Simulation summary

DFT-r2SCAN gives orthorhombic Sr2PbGe2 in Cmmm (remark: metallic, and in good metals electrons carry most of the heat) a B/G of 1.68, a longitudinal elastic wave velocity (vl) of 3.51 km s⁻¹, a S-wave velocity VS of 2.02 km s⁻¹, a mean sound speed of 2.25 km s⁻¹, a T_Debye of 218 K and a minimum lattice contribution to the thermal conductivity of 0.44 W/(m K). DFT-r2SCAN predicts that orthorhombic TaNb12Sn3 in Pmmm (remark: metallic, and in good metals electrons carry most of the heat) has a B/G of 2.66, a longitudinal elastic wave velocity (vl) of 5.32 km s⁻¹, a S-wave velocity VS of 2.66 km s⁻¹, a mean sound speed of 2.98 km s⁻¹, a T_Debye of 336 K and a minimum lattice contribution to the thermal conductivity of 0.84 W/(m K).